Crystal	System	Method	Remark	Result
HCO* → CH* + O* on Ir(111) precovered with 7.8 O/nm²	1.03 nm² surface supercell	harmonic transition-state theory on optB88-vdW//rev-vdW-DF2	the same calculation in rev-vdW-DF2 missed its lab check on clean surfaces' barriers	log10 k_f(200 °C) in s⁻¹ -6.5; log10 k_f(300 °C) in s⁻¹ -3.1; log10 k_f(400 °C) in s⁻¹ -0.7; log₁₀(k_−1/s⁻¹), reverse step, per site with θ = 1 for each reacting adsorbate, T = 300 °C 5.6
reaction Mo(N(CH3)2)4* → Mo(CH3NCH2)(N(CH3)2)3* + H* on Mo(110)	-	harmonic transition-state theory on rev-vdW-DF2	this method missed its lab check on barriers	log10 k_f(200 °C) in s⁻¹ 10.1; log10 k_f(300 °C) in s⁻¹ 10.6; log10 k_f(400 °C) in s⁻¹ 10.9; log₁₀(k_−1/s⁻¹), reverse step, per site with θ = 1 for each reacting adsorbate, T = 300 °C -1.4; log10 of the reaction probability per gas-surface collision at 300 °C 0.0
surface reaction SiCl_ads + H_ads → HCl_ads + Si_ads on Ru(0001)	-	harmonic transition-state theory on r2SCAN+rVV10//rev-vdW-DF2	the same calculation in rev-vdW-DF2 missed its lab check on barriers; probably too high; only an estimate, as no saddle converged	lg(k_f/s⁻¹) at 200 °C, site-normalised, unit coverages -9.2; lg(k_f/s⁻¹) at 300 °C, site-normalised, unit coverages -4.9; lg(k_f/s⁻¹) at 400 °C, site-normalised, unit coverages -1.9; log₁₀(k_−1/s⁻¹), reverse step, per site with θ = 1 for each reacting adsorbate, T = 300 °C 9.6
surface reaction C2H5(a) → CH3CH(a) + H(a) on the N termination of ε-TaN(10-11)	-	harmonic transition-state theory on RPBE//rev-vdW-DF2	-	log10 k_f(200 °C) in s⁻¹ 7.2; log10 k_f(300 °C) in s⁻¹ 8.3; log10 k_f(400 °C) in s⁻¹ 9.1; log₁₀(k_−1/s⁻¹), reverse step, per site with θ = 1 for each reacting adsorbate, T = 300 °C 2.8
*WHBr → *WH + *Br over W(110)	-	harmonic transition-state theory on rev-vdW-DF2	this method missed its lab check on barriers	log10 k_f(200 °C) in s⁻¹ 8.2; log10 k_f(300 °C) in s⁻¹ 9.0; log10 k_f(400 °C) in s⁻¹ 9.5; log₁₀(k_−1/s⁻¹), reverse step, per site with θ = 1 for each reacting adsorbate, T = 300 °C 11.0
the reaction PH3* → PH2* + H* on Rh(111)	-	harmonic transition-state theory on optB88-vdW//rev-vdW-DF2	the same calculation in rev-vdW-DF2 missed its lab check on barriers; the saddle is mainly another motion than the bond's breaking	log10 k_f(200 °C) in s⁻¹ 10.7; log10 k_f(300 °C) in s⁻¹ 10.9; log10 k_f(400 °C) in s⁻¹ 11.1; log₁₀(k_−1/s⁻¹), reverse step, per site with θ = 1 for each reacting adsorbate, T = 300 °C 5.2; log10 of the reaction probability per gas-surface collision at 300 °C 0.0
the reaction Ni(dmap)* → Ni(CH3N(CH2)CH2CH(CH3)O)* + H* on Ni-terminated δ-Ni2Si(100) (axes b < a < c)	dmap: 1-dimethylamino-2-propoxide	harmonic transition-state theory on optB88-vdW//rev-vdW-DF2	the same calculation in rev-vdW-DF2 missed its lab check on barriers; the barrier may be too low, as DFT didn't follow the whole path	log10 k_f(200 °C) in s⁻¹ 0.8; log10 k_f(300 °C) in s⁻¹ 3.0; log10 k_f(400 °C) in s⁻¹ 4.6; log₁₀(k_−1/s⁻¹), reverse step, per site with θ = 1 for each reacting adsorbate, T = 300 °C 7.8
*Al(CH3)2Cl → *Al(CH3)2 + *Cl over Ni(111)	-	harmonic transition-state theory on RPBE//rev-vdW-DF2	a bond is so stretched that an adsorbate may be little more than its pieces; a pose with a barely broken bond is lower; the path may not begin at the reactant's pose; it probably has a faster way to split	log10 k_f(200 °C) in s⁻¹ 12.4; log10 k_f(300 °C) in s⁻¹ 12.3; log10 k_f(400 °C) in s⁻¹ 12.3
O2_ad → 2 O_ad step on the Si-terminated IrSi(011) slab (bulk cell with b < a < c)	-	harmonic transition-state theory on optB88-vdW//rev-vdW-DF2	the same calculation in rev-vdW-DF2 missed its lab check on barriers; it probably has a faster way to split	log10 k_f(200 °C) in s⁻¹ 13.0; log10 k_f(300 °C) in s⁻¹ 13.1; log10 k_f(400 °C) in s⁻¹ 13.1; log₁₀(k_−1/s⁻¹), reverse step, per site with θ = 1 for each reacting adsorbate, T = 300 °C -6.7; log10 of the reaction probability per gas-surface collision at 300 °C 0.0
CH3N(CH3)CH2CN(CH2)CH3(a) → CH3N(CH3)CH2CN(CH)CH3(a) + H(a) on CoAl(110)-Al/Co	-	harmonic transition-state theory on RPBE//rev-vdW-DF2	-	log10 k_f(200 °C) in s⁻¹ 9.8; log10 k_f(300 °C) in s⁻¹ 10.4; log10 k_f(400 °C) in s⁻¹ 10.8; log₁₀(k_−1/s⁻¹), reverse step, per site with θ = 1 for each reacting adsorbate, T = 300 °C 5.6
*MoO(H2O)(NH) → *MoO(NH) + *H2O on β-Mo2N(001) (Mo/N-terminated)	-	harmonic transition-state theory on r2SCAN+rVV10//rev-vdW-DF2	the same calculation in rev-vdW-DF2 missed its lab check on barriers	log10 k_f(200 °C) in s⁻¹ 6.0; log10 k_f(300 °C) in s⁻¹ 7.3; log10 k_f(400 °C) in s⁻¹ 8.3; log₁₀(k_−1/s⁻¹), reverse step, per site with θ = 1 for each reacting adsorbate, T = 300 °C 6.8
the reaction CH3CH2CH2C* → CH3CH2CHC* + H* on Si-terminated C49-TiSi2(021) (axes a < c < b)	-	harmonic transition-state theory on RPBE//rev-vdW-DF2	-	log10 k_f(200 °C) in s⁻¹ 0.3; log10 k_f(300 °C) in s⁻¹ 2.4; log10 k_f(400 °C) in s⁻¹ 3.9; log₁₀(k_−1/s⁻¹), reverse step, per site with θ = 1 for each reacting adsorbate, T = 300 °C 5.2
dissociation of adsorbed SiF2I into SiF2* and I* on Si-terminated t-MoSi2(112) (tetragonal)	-	harmonic transition-state theory on rev-vdW-DF2	this method missed its lab check on barriers; further bonds break past the saddle	log10 k_f(200 °C) in s⁻¹ 6.1; log10 k_f(300 °C) in s⁻¹ 7.2; log10 k_f(400 °C) in s⁻¹ 8.0; log₁₀(k_−1/s⁻¹), reverse step, per site with θ = 1 for each reacting adsorbate, T = 300 °C 4.7
N,N'-dimethylacetamidinate detachment step Al(CH3CH(CH2)CH3)2(Me-amd)(ad) → Al(CH3CH(CH2)CH3)2(ad) + Me-amd(ad) on the Al/Ir-terminated (110) facet of IrAl	Me-amd: N,N'-dimethylacetamidinate	harmonic transition-state theory on RPBE//rev-vdW-DF2	the saddle has no imaginary mode on a rigid slab	log10 k_f(200 °C) in s⁻¹ 13.0; log10 k_f(300 °C) in s⁻¹ 13.1; log10 k_f(400 °C) in s⁻¹ 13.1; log₁₀(k_−1/s⁻¹), reverse step, per site with θ = 1 for each reacting adsorbate, T = 300 °C 9.8; log10 of the reaction probability per gas-surface collision at 300 °C -9.7